Computed values

Formula  Symmetry  Theory  Mean interatomic distance between silver and its 11 nearest neighbouring atoms [Å]
Nb-Ag-Au-In compound Nb$_4$Ag$_3$AuIn$_4$  Imm2  DFT (r2SCAN)  2.959